Simulation summary

## Si(100)-(2×1), with one OH and one H on each dimer, and every OH on the same side of the row, band of the C-H stretch of CH2 bonded to C and N (the higher in wavenumber of 2 such; one mode per cell) at the reacting site after the step O-H* + Hf(NEtMe)4 → O-Hf(NEtMe)3* + HNEtMe, 1.2 nm² cell
PBEsol results
remark: not checked against measurements; the product may have lower forms; rough, from few k-points
infrared intensity (per cell, summed over both in-plane directions): 15 km/mol

## (101) surface of α-cristobalite SiO₂ with 4.9 Q³ silanols/nm², band of the Si-I stretch of I bonded to Si (mixed with the skeletal bend at SiH2 bonded to I and O; one mode per cell) at the reacting site after the step O-H* + SiH2I2 → O-SiH2I* + HI, computational cell 1.6 nm² in area
rev-vdW-DF2 results
remark: not checked against measurements; the product may have lower forms; less sure, as it couples to atoms that were held
infrared intensity (per cell, field normal to the surface): 4.0 km/mol